{"formula": "Fe2CoAuN", "sg": "P4/mmm", "xc": "r²SCAN", "states at the Fermi level per eV per atom of its element (Fe 3d)": 1.10, "states at the Fermi level per eV per atom of its element (Co 3d)": 0.74, "states at the Fermi level per eV per atom of its element (Au 5d)": 0.11, "states at the Fermi level per eV per atom of its element (N 2p)": 0.13}
{"formula": "Mg1 Rh4 Sr1", "sg": "No. 216", "xc": "r²SCAN", "states at the Fermi level per eV per atom of its element (Sr 4d)": 0.18, "states at the Fermi level per eV per atom of its element (Rh 4d)": 1.50}
{"formula": "Cu9 Ga1 Zn2", "sg": "No. 123", "xc": "r²SCAN", "states at the Fermi level per eV per atom of its element (Cu 3d)": 0.095, "states at the Fermi level per eV per atom of its element (Zn 3d)": 0.007, "states at the Fermi level per eV per atom of its element (Ga 4s)": 0.075, "states at the Fermi level per eV per atom of its element (Ga 4p)": 0.48}
{"formula": "Cu4 Mg5 Pd1", "sg": "No. 123", "xc": "r²SCAN", "states at the Fermi level per eV per atom of its element (Pd 4d)": 0.17, "states at the Fermi level per eV per atom of its element (Cu 3d)": 0.058}
{"formula": "Cu1 Hf1 Si4 Zr1", "sg": "No. 63", "xc": "r²SCAN", "states at the Fermi level per eV per atom of its element (Hf 5d)": 0.36, "states at the Fermi level per eV per atom of its element (Zr 4d)": 0.54, "states at the Fermi level per eV per atom of its element (Cu 3d)": 0.090, "states at the Fermi level per eV per atom of its element (Si 3p)": 0.16}
{"formula": "Cu1 Zn2 Zr2", "sg": "No. 12", "xc": "r²SCAN", "states at the Fermi level per eV per atom of its element (Zr 4d)": 1.25, "states at the Fermi level per eV per atom of its element (Cu 3d)": 0.14, "states at the Fermi level per eV per atom of its element (Zn 3d)": 0.021}
{"formula": "Co3 Cu1 Ge4 Y2", "sg": "No. 115", "xc": "r²SCAN", "states at the Fermi level per eV per atom of its element (Y 4d)": 0.49, "states at the Fermi level per eV per atom of its element (Co 3d)": 0.90, "states at the Fermi level per eV per atom of its element (Cu 3d)": 0.087, "states at the Fermi level per eV per atom of its element (Ge 4s)": 0.018, "states at the Fermi level per eV per atom of its element (Ge 4p)": 0.26}
{"formula": "Ac2 Ag2 In1", "sg": "No. 65", "xc": "r²SCAN", "states at the Fermi level per eV per atom of its element (Ac 6d)": 0.78, "states at the Fermi level per eV per atom of its element (Ac 5f)": 0.13, "states at the Fermi level per eV per atom of its element (Ag 4d)": 0.034, "states at the Fermi level per eV per atom of its element (In 5s)": 0.037, "states at the Fermi level per eV per atom of its element (In 5p)": 0.56}
{"formula": "Ba4 Pt1 Si3", "sg": "No. 25", "xc": "r²SCAN", "states at the Fermi level per eV per atom of its element (Ba 5d)": 0.57, "states at the Fermi level per eV per atom of its element (Pt 5d)": 0.29, "states at the Fermi level per eV per atom of its element (Si 3p)": 0.27}
{"formula": "In4SnTe3", "sg": "I4/mcm", "xc": "r2SCAN+rVV10", "states at the Fermi level per eV per atom of its element (In 5s)": 0.015, "states at the Fermi level per eV per atom of its element (In 5p)": 0.062, "states at the Fermi level per eV per atom of its element (Sn 5s)": 0.003, "states at the Fermi level per eV per atom of its element (Sn 5p)": 0.099, "states at the Fermi level per eV per atom of its element (Te 5s)": 0.016, "states at the Fermi level per eV per atom of its element (Te 5p)": 0.024}
{"formula": "Co1 P1 Te1 Zr2", "sg": "No. 194", "xc": "r²SCAN", "states at the Fermi level per eV per atom of its element (Zr 4d)": 0.54, "states at the Fermi level per eV per atom of its element (Co 3d)": 0.44, "states at the Fermi level per eV per atom of its element (P 3p)": 0.050, "states at the Fermi level per eV per atom of its element (Te 5s)": 0.004, "states at the Fermi level per eV per atom of its element (Te 5p)": 0.077}
{"formula": "Heusler Pd2HfIn", "xc": "r²SCAN", "states at the Fermi level per eV per atom of its element (Pd 4d)": 0.30, "states at the Fermi level per eV per atom of its element (Hf 5d)": 0.96, "states at the Fermi level per eV per atom of its element (In 5s)": 0.026, "states at the Fermi level per eV per atom of its element (In 5p)": 0.42}
{"formula": "Ca3 Pt1 Sr1", "sg": "No. 5", "xc": "r²SCAN", "states at the Fermi level per eV per atom of its element (Sr 4d)": 0.59, "states at the Fermi level per eV per atom of its element (Ca 3d)": 0.38, "states at the Fermi level per eV per atom of its element (Pt 5d)": 0.064}
{"formula": "Gd3MgPdCd2Ga2", "sg": "Amm2", "xc": "r²SCAN", "states at the Fermi level per eV per atom of its element (Gd 5d)": 0.78, "states at the Fermi level per eV per atom of its element (Gd 4f)": 0.043, "states at the Fermi level per eV per atom of its element (Pd 4d)": 0.091, "states at the Fermi level per eV per atom of its element (Cd 4d)": 0.013, "states at the Fermi level per eV per atom of its element (Ga 4s)": 0.014, "states at the Fermi level per eV per atom of its element (Ga 4p)": 0.53}
{"formula": "C18H12AuS12", "sg": "No. 2", "xc": "r2SCAN+rVV10", "states at the Fermi level per eV per atom of its element (Au 5d)": 0.56, "states at the Fermi level per eV per atom of its element (C 2p)": 0.085, "states at the Fermi level per eV per atom of its element (H 1s)": 0.004, "states at the Fermi level per eV per atom of its element (S 3p)": 0.31}
{"formula": "Ca3Rh2As3", "sg": "Cmcm", "xc": "r²SCAN", "states at the Fermi level per eV per atom of its element (Ca 3d)": 0.26, "states at the Fermi level per eV per atom of its element (Rh 4d)": 0.76, "states at the Fermi level per eV per atom of its element (As 4s)": 0.024, "states at the Fermi level per eV per atom of its element (As 4p)": 0.39}
{"formula": "Bi2 Sb1 Te1", "sg": "No. 166", "xc": "r2SCAN+rVV10", "states at the Fermi level per eV per atom of its element (Bi 6s)": 0.016, "states at the Fermi level per eV per atom of its element (Bi 6p)": 1.08, "states at the Fermi level per eV per atom of its element (Sb 5s)": 0.10, "states at the Fermi level per eV per atom of its element (Sb 5p)": 0.20, "states at the Fermi level per eV per atom of its element (Te 5s)": 0.096, "states at the Fermi level per eV per atom of its element (Te 5p)": 0.25}
{"formula": "Cu2 Ga1 La1 Si1", "sg": "No. 129", "xc": "r²SCAN", "states at the Fermi level per eV per atom of its element (La 5d)": 0.67, "states at the Fermi level per eV per atom of its element (La 4f)": 0.081, "states at the Fermi level per eV per atom of its element (Cu 3d)": 0.13, "states at the Fermi level per eV per atom of its element (Ga 4s)": 0.035, "states at the Fermi level per eV per atom of its element (Ga 4p)": 0.40, "states at the Fermi level per eV per atom of its element (Si 3p)": 0.37}
{"formula": "FeRhGe2", "sg": "Pmc21", "xc": "r²SCAN", "states at the Fermi level per eV per atom of its element (Fe 3d)": 0.83, "states at the Fermi level per eV per atom of its element (Rh 4d)": 0.38, "states at the Fermi level per eV per atom of its element (Ge 4s)": 0.039, "states at the Fermi level per eV per atom of its element (Ge 4p)": 0.18}
{"formula": "Nb9 Ta1", "sg": "No. 123", "xc": "r²SCAN", "states at the Fermi level per eV per atom of its element (Ta 5d)": 1.16, "states at the Fermi level per eV per atom of its element (Nb 4d)": 1.19}
{"formula": "Ag1 Au1 Mg1", "sg": "No. 63", "xc": "r²SCAN", "states at the Fermi level per eV per atom of its element (Ag 4d)": 0.029, "states at the Fermi level per eV per atom of its element (Au 5d)": 0.039}
{"formula": "Ca1 Ga3 La2", "sg": "No. 123", "xc": "r²SCAN", "states at the Fermi level per eV per atom of its element (Ca 3d)": 0.49, "states at the Fermi level per eV per atom of its element (La 5d)": 1.16, "states at the Fermi level per eV per atom of its element (La 4f)": 0.11, "states at the Fermi level per eV per atom of its element (Ga 4s)": 0.038, "states at the Fermi level per eV per atom of its element (Ga 4p)": 0.46}
{"formula": "Mg1 Sr2 Zn7", "sg": "No. 115", "xc": "r²SCAN", "states at the Fermi level per eV per atom of its element (Sr 4d)": 0.96, "states at the Fermi level per eV per atom of its element (Zn 3d)": 0.007}
{"formula": "Ce1 Fe1 N1 Si1", "sg": "No. 129", "xc": "r²SCAN", "states at the Fermi level per eV per atom of its element (Ce 5d)": 0.29, "states at the Fermi level per eV per atom of its element (Ce 4f)": 1.96, "states at the Fermi level per eV per atom of its element (Fe 3d)": 0.35, "states at the Fermi level per eV per atom of its element (Si 3p)": 0.17, "states at the Fermi level per eV per atom of its element (N 2p)": 0.036}
{"formula": "Ge5 Ir3 Sr2", "sg": "No. 72", "xc": "r²SCAN", "states at the Fermi level per eV per atom of its element (Sr 4d)": 0.29, "states at the Fermi level per eV per atom of its element (Ir 5d)": 0.41, "states at the Fermi level per eV per atom of its element (Ge 4s)": 0.036, "states at the Fermi level per eV per atom of its element (Ge 4p)": 0.29}
{"formula": "Al2 Ce1 Mn1", "sg": "No. 63", "xc": "r²SCAN", "states at the Fermi level per eV per atom of its element (Ce 5d)": 0.19, "states at the Fermi level per eV per atom of its element (Ce 4f)": 0.32, "states at the Fermi level per eV per atom of its element (Mn 3d)": 0.26, "states at the Fermi level per eV per atom of its element (Al 3p)": 0.093}
{"formula": "Ag2 Ga7 La3", "sg": "No. 166", "xc": "r²SCAN", "states at the Fermi level per eV per atom of its element (La 5d)": 0.67, "states at the Fermi level per eV per atom of its element (La 4f)": 0.072, "states at the Fermi level per eV per atom of its element (Ag 4d)": 0.041, "states at the Fermi level per eV per atom of its element (Ga 4s)": 0.027, "states at the Fermi level per eV per atom of its element (Ga 4p)": 0.22}
{"formula": "Ni1 P1 Te1", "sg": "No. 60", "xc": "r2SCAN+rVV10", "states at the Fermi level per eV per atom of its element (Ni 3d)": 0.39, "states at the Fermi level per eV per atom of its element (P 3p)": 0.10, "states at the Fermi level per eV per atom of its element (Te 5s)": 0.016, "states at the Fermi level per eV per atom of its element (Te 5p)": 0.23}
{"formula": "Mo1 P1 Ru1", "sg": "No. 189", "xc": "r²SCAN", "states at the Fermi level per eV per atom of its element (Mo 4d)": 1.09, "states at the Fermi level per eV per atom of its element (Ru 4d)": 0.60, "states at the Fermi level per eV per atom of its element (P 3p)": 0.075}
{"formula": "Hf1 Sb1 Se4", "sg": "No. 12", "xc": "r2SCAN+rVV10", "states at the Fermi level per eV per atom of its element (Hf 5d)": 0.36, "states at the Fermi level per eV per atom of its element (Sb 5s)": 0.37, "states at the Fermi level per eV per atom of its element (Sb 5p)": 0.041, "states at the Fermi level per eV per atom of its element (Se 4p)": 0.29}
{"formula": "C1 La3 O2", "sg": "No. 164", "xc": "r²SCAN", "states at the Fermi level per eV per atom of its element (La 5d)": 0.38, "states at the Fermi level per eV per atom of its element (La 4f)": 0.054, "states at the Fermi level per eV per atom of its element (C 2p)": 0.055, "states at the Fermi level per eV per atom of its element (O 2p)": 0.026}
{"formula": "As3 Ba2 Pd4 Sn1", "sg": "No. 115", "xc": "r²SCAN", "states at the Fermi level per eV per atom of its element (Ba 5d)": 0.43, "states at the Fermi level per eV per atom of its element (Pd 4d)": 0.41, "states at the Fermi level per eV per atom of its element (Sn 5s)": 0.11, "states at the Fermi level per eV per atom of its element (Sn 5p)": 0.44, "states at the Fermi level per eV per atom of its element (As 4s)": 0.043, "states at the Fermi level per eV per atom of its element (As 4p)": 0.64}